Computed values

* pyrochlore indium pyrosilicate: DFT (r2SCAN) bulk elastic modulus 263 GPa
* Ag2CdSiTe4 (I-42m, tetragonal): r²SCAN+rVV10 bulk elastic modulus 48 GPa